HfTi2NbN4 in P3m1 | revTPSS | electronic DOS in a window of about ±0.2 eV centered on the Fermi energy 0.449 states/eV per atom
AlNbO4 in Cmmm, (100)-plane biaxial strain: +2% | MACE-MPA-0+D3(BJ) (machine-learned potential) | E_strain 13.31 meV per atom | avg. in-plane stress (+ = tension) 9.734 GPa
NbSe2 in P42/mnm, at 2.5 GPa | rev-vdW-DF2 | lowest Γ-point phonon frequency excluding acoustic modes (imaginary reported as negative) -32.15 cm-1
GaN4Sc3 in R-3m | PBEsol | volume per atom 10.7 Å^3/atom
Hg3MgS4 in C2/m | r2SCAN (remark: without LO-TO splitting) | highest Γ-point phonon frequency 335 cm-1
O4SnZn2 in Cmmm | HSE06 | theoretical minimum vertical band gap 2.591 eV
Al2Ge2SSe3 in Fmm2 | r2SCAN | mass density 4.228 g/cm3 | mean nearest-neighbour distance 2.434 Å | lattice constant a 6.149 Å | unit cell dimension b 10.84 Å | c lattice constant 11.04 Å | average bond length from Ge to its 6 closest atoms 2.951 Å
NiAs-type ScTe in P63/mmc, [1-100] axis strained uniaxially by +1% | PET-MAD-S 1.6 (machine-learned potential) | volume per atom 25.9 Å^3/atom